Compound, Case, Functional, Remark, Result
α-cristobalite SiO₂(101) surface with a single-silanol density of 4.9 nm⁻², "reaction O-SiMe2(NMe2)* + H2O + H2O → O-SiMe2(OH)* + HNMe2 + H2O (co-reactant's ligand exchange; following O-H* + SiMe2(NMe2)2 → O-SiMe2(NMe2)* + HNMe2; the grafted Si is bonded to one O of the surface), 1.63 nm² cell", r2SCAN+rVV10, this method missed its lab check on barriers, "activation barrier (from the adsorbed state) 0.70 eV; transition-state energy (relative to the separated reactants) -0.14 eV; reverse barrier (from the adsorbed products) 1.12 eV; overall barrier (largest rise from any state to a later one, desorption included) 0.98 eV"
a-Si₃N₄ surface at coverages of 4.3 nm⁻² for NH₂ and 4.3 nm⁻² for NH, "etch step (*N)2(*NH)Si(NH2) + HF(g) → (*N)2SiF(NH2)···*NH2 (HF adding across the Si-N back bond (to *NH)), at the Si that starts bonded to N at 1.71, N at 1.71, N at 1.81 and N at 1.85 Å, 1.16 nm² cell", HSE06-D3(BJ)//r2SCAN+rVV10, "r2SCAN+rVV10 missed its lab check on barriers; a lower path may exist; its edge-sharing tetrahedra may be unusually reactive; one patch of a glass that a learned potential made; one site of one small amorphous model; the surface is metastable, as it has a lower form", activation barrier (from the adsorbed state) 1.74 eV; transition-state energy (relative to the separated reactants) 0.84 eV
"NH₂/NH₃-terminated AlN(0001), with NH₂ on 3/4 and NH₃ on 1/4 of the topmost Al atoms", "reaction N-H* + MoF6 → N-MoF5* + HF, 1.00 nm² cell", HSE06-D3(BJ)//r2SCAN+rVV10, "r2SCAN+rVV10 missed its lab check on barriers; a lower path may exist; a proton moves first, over the path's highest saddle; includes a surface proton's move; other bonds change too; the polar slab has an unscreened field", activation barrier (from the adsorbed state) 0.38 eV
"Si(100)-(2×1), with one H on each dimer atom", "reaction Si-H* + PH3 → Si-PH2* + H2, 1.18 nm² cell", optB88-vdW//r2SCAN+rVV10, r2SCAN+rVV10 missed its lab check on barriers, activation barrier (from the adsorbed state) 2.15 eV; transition-state energy (relative to the separated reactants) 1.89 eV
"Si0.5Ge0.5(100)-(2×1), with one F on each dimer atom", "etch step (*Si)2SiF2 + HF(g) → (*Si)SiF3 + *SiH (HF breaking the Si-Si back bond; once the site has reacted with 1 F2), at the Si that starts bonded to F at 1.59, F at 1.59, Si at 2.33 and Si at 2.34 Å, whose 2.34 Å bond breaks, 1.22 nm² cell", HSE06-D3(BJ)//r2SCAN+rVV10 with a CCSD(T) cluster correction, r2SCAN+rVV10 missed its lab check on barriers; one random arrangement of the alloy, activation barrier (from the adsorbed state) 1.79 eV; transition-state energy (relative to the separated reactants) 1.41 eV; reverse barrier 2.66 eV
Ge(100)-2×1 with the dangling bond of every dimer atom saturated by one H, "etch step (*Ge)2(*GeH)GeH + HBr(g) → (*Ge)2(*GeH)GeBr + H2(g) (HBr replacing H), 1.28 nm² cell", RPBE//r2SCAN+rVV10, r2SCAN+rVV10 missed its lab check on barriers; a lower path may exist, "activation barrier (from the adsorbed state) 0.99 eV; transition-state energy (relative to the separated reactants) 1.17 eV; reverse barrier (from the adsorbed products) 1.76 eV; overall barrier (largest rise from any state to a later one, desorption included) 1.17 eV"